DFT results

Q: What does N12 give for ZrTiPd2Si2 (space group P-4m2)?
A: The Debye temperature derived from elastic moduli is 389.7 K.